{"compound": "Si", "system": "chromium at a substitutional site (Cr(Si)), charge -1, spin 3/2, about C3v symmetry, nucleus: Si with 3 Si at 2.32 Å and 1 Cr at 2.43 Å, 2.43 Å from the atom with the most spin", "method": "r2SCAN on HSE06 geometries", "remark": "the isotropic part lacks core polarization", "isotropic ²⁹Si hyperfine coupling a [MHz]": 36.2, "axial ²⁹Si hyperfine coupling b (A∥ = a + 2b) [MHz]": -0.36}